DFT results

InAl3P4 [P-43m], Cd on Al's site, an ordered alloy / HSE06 (remark: a charge may not be stable; not checked against measurements) / emission width at 300 K (electron capture at charge 0): 0.23 eV